DFT results

HSE06 predicts that a 2D slab of MnS₄Sn has a calculated largest energy gap near the Fermi level of 1.088 eV, a calculated occupied-unoccupied gap of 1.088 eV and a maximum atom-resolved spin moment of 3.541 Bohr magnetons. PET-OMat-S (machine-learned potential) predicts that the neutral Y vacancy in AsTeY (P4/nmm, no. 129) (48-atom simulation cell, with respect to the elemental phases) (remark: doubtful: the cells may differ in a second way, such as a distortion that only some of them made, so their differences needn't come from the stated change) has a formation energy of 5.00 eV. r²SCAN predicts that a (112̄0)-oriented slab of CGe₄ (~7 Å thick ({110} of the parent cubic lattice), outermost Ge replaced by Sn) (remark: doubtful) has a DOS near E_F (about ±0.2 eV) of 0.293 states/eV per atom. LDA gives neutral N at an interstitial site in Ni₇Sn (Fm3̄m, no. 225) (periodic cell with 32 atoms) a DOS near E_F (about ±0.4 eV) of 1.382 states/eV per atom, a spin polarization around the Fermi energy of -19.40 %, a cell spin magnetic moment of 5.439 Bohr magnetons and a maximum atom-resolved spin moment of 0.449 Bohr magnetons. HSE06 gives a neutral Sb-on-Se antisite (site 1 of 2) in La4SnSbSe2 (P2/m) (32-atom cell) a DOS near E_F (about ±0.4 eV) of 0.230 states/eV per atom. r²SCAN gives a substitutional Mo impurity at the Ti site (6-fold site) in Ge₂NiSi₂Ti₃ (Pm, no. 6) (1 in every 12 substituted) a DOS near E_F (about ±0.4 eV) of 0.520 states/eV per atom. PBEsol predicts that Ba₄OS₃ (P4̄3m, no. 215) has a compression modulus of 35 GPa. r²SCAN gives a substitutional Mo impurity at the Fe site (next to 4 Fe and 4 Ge) in D03 Fe₃Ge (1 in every 24 substituted) a DOS near E_F (about ±0.4 eV) of 0.759 states/eV per atom, a spin polarization around the Fermi energy of -44.26 %, a cell spin magnetic moment of 54.17 Bohr magnetons and a maximum atom-resolved spin moment of 2.780 Bohr magnetons.